First-principles data

We ran r2SCAN on CuPdSe3 (space group P21/m, no. 11) and found that its real dielectric function ε_1(633 nm) is -6.6 and its imaginary dielectric function ε_2(633 nm) is 19.

We ran r2SCAN on Co2Ga (space group Pnma) and found that its rigidity modulus is 67.9 GPa, its modulus of elasticity in tension is 179 GPa, its Poisson's coefficient ν is 0.32, its theoretical density is 8.71 g/cm3, its bulk modulus under hydrostatic loading is 163 GPa and its universal elastic anisotropy index is 2.6.

We ran r2SCAN+U on NaLa2WO6 (space group P21/c, no. 14) and found that its La quadrupolar coupling magnitude is 65.2 MHz, its highest NQR transition frequency for La is 13.7 MHz, its V_zz at the W nucleus is -27.9 ×10²¹ V/m² and its asymmetry parameter of the electric field gradient at W is 0.28.

We ran r2SCAN on Ca2Rh4Sn3Sb (space group P-4m2, no. 115) and found that its avg. Bader charge (Ca) is 1.46 e, its avg. Bader charge (Rh) is -0.96 e, its avg. Bader charge (Sn) is 0.28 e and its avg. Bader charge (Sb) is 0.08 e.

When gamma-pentaniobium trisilicide is calculated with r2SCAN, the ħω_p is 2.28 eV, the rms band velocity at the Fermi level is 2.54 ×10⁵ m/s, the ρ_0λ product is 27.1 ×10⁻¹⁶ Ω m², the lowest plasma frequency ω_p is 1.98 eV, the maximum Drude plasma frequency is 2.78 eV and the product of resistivity and electron mean free path along the most favourable axis is 19.3 ×10⁻¹⁶ Ω m².

We ran r2SCAN on TaNiPtCu (space group I-4m2) and found that its electron occupation of the 3d subshell per copper atom is 9.7 and its occupied Cu 3d band centre relative to E_F is -3.71 eV.

When Ti4C2PSe (space group P-6m2, no. 187) is calculated with r2SCAN, the first-neighbor distance r(Ti–C) is 2.16 Å, the first-neighbor distance r(Ti–P) is 2.51 Å and the first-neighbor distance r(Ti–Se) is 2.61 Å.

We ran r2SCAN on rock-salt GaN (space group Fm-3m) and found that its electron occupation of the 4s subshell per gallium atom is 0.6, its band center ε_4s − E_VBM of occupied Ga states is -6.76 eV, its electron occupation of the 4p subshell per gallium atom is 0.8, its band center ε_4p − E_VBM of occupied Ga states is -3.99 eV, its electron occupation of the 2p subshell per nitrogen atom is 4.2 and its band center ε_2p − E_VBM of occupied N states is -3.02 eV.

We ran r2SCAN+rVV10 on NaGa3Te5 (space group R32, no. 155) and found that its mean Na Bader volume is 10.5 Å3, its mean Ga Bader volume is 17.2 Å3 and its mean Te Bader volume is 42.6 Å3.

We ran r2SCAN+rVV10 shifted to the HSE06 gap on Rb3KU2Te6 (space group C2/m, no. 12) and found that its refractive index at 589 nm at 16° to the c axis is 2.36, its refractive index n along [010] at λ = 589 nm is 2.76 and its real part of the refractive index at 589 nm with the electric field 33° off the a axis is 2.76.

We ran r2SCAN on BaZnTeO5 (space group C2/c) and found that its theoretical dE_g^dir/d ln V is -6.41 eV and its bulk modulus under hydrostatic loading is 81.2 GPa.

We ran r2SCAN+rVV10 on BaPd2Bi2 (space group P4/nmm) and found that its electron occupation of the 5p subshell per barium atom is 6.0, its occupied Ba 5p band centre relative to E_F is -13.66 eV, its electron occupation of the 4d subshell per palladium atom is 9.4, its occupied Pd 4d band centre relative to E_F is -2.92 eV, its electron occupation of the 6s subshell per bismuth atom is 1.8 and its occupied Bi 6s band centre relative to E_F is -11.10 eV.

When MoO(PO4) (space group Cc, no. 9) is calculated with r2SCAN+U, the electron effective mass at 23° from the a axis is 0.97 m0 and the electron effective mass at 23° from c* is 1.2 m0.

When NH4B3O5 (space group C2/c, no. 15) is calculated with r2SCAN, the avg. Bader charge (N) is -1.20 e, the avg. Bader charge (H) is 0.51 e, the avg. Bader charge (B) is 2.44 e and the avg. Bader charge (O) is -1.63 e.

We ran r2SCAN+rVV10 shifted to the HSE06 gap on Na3Sm2SbTe6 (space group C2/m, no. 12) (remark: 4f levels left out) and found that its theoretical onset–gap separation (E_onset − E_gap) is 0.15 eV, its threshold energy for direct absorption of 10 per micrometer is 2.42 eV, its direct contribution to the absorption coefficient at 589 nm is 0.00 per μm and its photovoltaic efficiency limit of a 0.5 μm film from direct optical transitions is 14.2 %.

When Ti3TaSn2 (space group P-3m1, no. 164) is calculated with r2SCAN, the logarithmic derivative of the magnetic moment with respect to volume is 7.24 and the bulk modulus under hydrostatic loading is 128 GPa.